Relaxed structures from a DFT study of the aqueous cleavage of the Si-O bond of Si(CH3)(OH)2-OSi(OH)3 (a cluster model of a low-k organosilicate) by H2F3⁻; 3 further explicit waters

They can include metastable forms and fragments. Learned potentials proposed many of the starting structures.

The reactants' complex (1 C, 3 F, 16 H, 9 O and 2 Si atoms, charge -1, singlet), relaxed in B3LYP-D4 in a continuum of water:
31
pbc="F F F"
C 2.967 1.798 -0.684
Si 1.637 0.541 -0.485
O 1.913 -0.714 -1.501
O 1.58 0.013 1.08
O 0.186 1.218 -0.844
Si -1.34 1.716 -0.625
O -1.739 2.824 -1.761
O -1.55 2.372 0.85
O -2.384 0.463 -0.782
F -0.076 -2.398 -1.945
F -1.892 -1.23 -2.763
F 1.629 -2.515 1.565
O -2.14 -1.241 1.457
O -0.433 -2.999 0.54
O -0.503 0.664 2.676
H 2.822 2.623 0.031
H 3.958 1.354 -0.499
H 2.96 2.22 -1.702
H 1.184 -1.358 -1.681
H 1.657 -0.968 1.262
H -1.157 3.589 -1.886
H -1.209 1.847 1.618
H -2.26 -0.15 -1.547
H -1.061 -1.774 -2.406
H -0.324 -2.798 -0.435
H -2.348 -0.679 0.679
H -1.619 -0.647 2.042
H 0.577 -2.781 1.047
H -1.108 -2.33 0.897
H -0.274 0.885 3.592
H 0.347 0.456 2.21

The products' complex (1 C, 3 F, 16 H, 9 O and 2 Si atoms, charge -1, singlet), relaxed in B3LYP-D4 in a continuum of water:
31
pbc="F F F"
C -2.119 1.086 2.078
Si -0.338 1.529 2.036
O 0.558 0.226 1.634
O 0.045 2.838 1.141
O -1.995 -1.123 -0.904
Si -0.631 -2.004 -1.004
O 0.38 -1.435 -2.155
O 0.097 -2.131 0.461
O -0.985 -3.561 -1.37
F 0.094 1.988 3.536
F 1.727 0.875 -1.947
F 0.256 2.557 -1.476
O 2.869 -2.52 0.476
O -2.169 1.41 -1.717
O 2.891 0.252 0.456
H -2.287 0.201 2.713
H -2.716 1.921 2.477
H -2.477 0.855 1.063
H 1.484 0.317 1.239
H 0.121 2.753 0.158
H 0.849 -0.575 -2.051
H 0.175 -1.288 0.979
H -1.422 -3.744 -2.215
H 1.016 1.709 -1.725
H -1.299 1.866 -1.641
H 3.156 -2.937 -0.35
H -2.023 -0.176 -1.215
H 1.886 -2.527 0.436
H -2.746 1.87 -1.088
H 2.59 0.495 -0.446
H 3.012 -0.727 0.421

The reactants' complex (1 C, 3 F, 16 H, 9 O and 2 Si atoms, charge -1, singlet), relaxed in B3LYP-D4 in a continuum of water:
31
pbc="F F F"
C 2.724 2.389 -0.535
Si 1.497 1.026 -0.405
O 1.766 -0.083 -1.583
O 1.574 0.303 1.082
O -0.021 1.638 -0.563
Si -1.632 1.469 -0.407
O -2.11 1.875 1.099
O -2.075 -0.071 -0.728
O -2.417 2.434 -1.469
F -0.355 -1.62 -1.957
F -0.857 -2.676 -4.029
F 2.049 -2.279 1.175
O -1.93 -1.692 1.608
O -0.012 -2.968 0.271
O -0.542 0.431 2.794
H 2.584 3.11 0.286
H 3.751 1.995 -0.472
H 2.616 2.927 -1.49
H 1.025 -0.705 -1.789
H 1.822 -0.656 1.126
H -1.61 1.438 1.833
H -1.467 -0.646 -1.263
H -2.311 3.394 -1.391
H -0.647 -2.234 -3.162
H -0.116 -2.53 -0.616
H -2.179 -1.151 0.829
H -1.466 -1.05 2.189
H 1.081 -2.62 0.745
H -0.73 -2.554 0.837
H -0.316 0.684 3.702
H 0.305 0.424 2.283

An intermediate (1 C, 3 F, 16 H, 9 O and 2 Si atoms, charge -1, singlet), relaxed in B3LYP-D4 in a continuum of water:
31
pbc="F F F"
C 0.84 2.843 -0.618
Si 1.025 1.261 0.367
O -0.784 1.251 0.808
O 1.335 1.265 2.022
O 0.727 -0.187 -0.452
Si 1.205 -1.745 -0.402
O 2.408 -2.062 -1.473
O 1.886 -2.131 1.028
O -0.079 -2.676 -0.788
F 0.237 -2.069 3.078
F 2.736 1.111 0.049
F -2.447 -1.919 0.001
O -2.421 0.368 -0.869
O -0.691 0.249 -2.843
O -1.573 -0.866 2.189
H 0.36 3.624 -0.006
H 0.176 2.665 -1.479
H 1.796 3.234 -0.994
H -1.756 0.814 -0.177
H 2.282 1.238 2.218
H 2.236 -1.898 -2.411
H 1.307 -2.129 1.832
H -0.989 -2.398 -0.493
H -1.075 2.06 1.255
H -0.02 0.152 -2.132
H -2.492 -0.624 -0.547
H -1.901 0.349 -1.732
H -0.495 1.101 -3.262
H -0.645 -1.487 2.654
H -1.228 -0.022 1.763
H -1.958 -1.374 1.415

An intermediate (1 C, 3 F, 16 H, 9 O and 2 Si atoms, charge -1, singlet), relaxed in B3LYP-D4 in a continuum of water:
31
pbc="F F F"
C 0.394 -0.053 -3.297
Si -0.038 -1.197 -1.895
O 1.158 -1.669 -0.814
O -1.646 -1.446 -1.485
O -0.242 0.372 -0.714
Si -1.617 0.825 0.096
O -2.083 -0.405 1.09
O -2.786 1.262 -0.963
O -1.354 2.14 0.993
F 0.247 2.028 2.983
F 1.655 1.838 -0.599
F 0.057 -2.662 -2.774
O -0.392 -0.572 3.355
O 1.825 -1.157 1.8
O 2.241 1.377 1.737
H -0.472 0.587 -3.532
H 1.222 0.616 -3.016
H 0.679 -0.602 -4.206
H 1.575 -2.511 -1.05
H -2.045 -2.242 -1.866
H -2.152 -1.258 0.627
H -2.998 0.602 -1.641
H -0.74 2.111 1.788
H 0.603 1.03 -0.683
H 1.417 1.706 2.296
H -1.076 -0.63 2.655
H -0.163 0.387 3.361
H 1.515 -1.349 0.882
H 1.009 -1.1 2.356
H 2.038 1.622 0.748
H 2.169 0.351 1.768
